DFT results

DD-r2SCAN gives Ba on Hf's site next to a vacancy of O in monoclinic HfO2 (P21/c) (on the O site with 3 Hf neighbours at a mean 2.08 Å, net spin 0 μB at charge +2 and 1 μB at charge +1) (remark: one charge is never the lowest (negative U); one vibration describes it poorly; the carrier changes its orbital on the way; the host also self-traps holes; from an extrapolated curve; such barriers missed their lab check, and real ones can be far lower) a Marcus capture barrier (hole capture at charge +1) of 0.35 eV. HSE06 gives the F$_{C}$–V$_{C}$ pair in 4H-SiC (P6$_3$mc) (hexagonal and quasi-cubic C sites, net spin 0 μB at charge +1 and 1 μB at charge 0, metastable configuration at charge 0) (remark: it has rearranged away from the named sites; such barriers missed their lab check, and real ones can be far lower) a Marcus capture barrier (electron capture at charge +1) of 0.05 eV and a Marcus capture barrier (hole capture at charge 0) of 1.88 eV.